Simulation summary

Crystal & Space group & System & Functional & Result \\
\hline
rhombohedral CrFeO$_{3}$ & R3c & - & GGA-PBEsol & maximum site-projected spin moment 3.576 μ_B \\
tetragonal K$_{2}$NiO$_{2}$ & I4/mmm & under biaxial strain of -1.2% in the (001) plane & GGA-PBEsol & maximum site-projected spin moment 1.201 μ_B; strain energy per atom 1.247 meV atom⁻¹; mean in-plane stress σ$_{∥}$ (positive = tensile) -0.722 GPa \\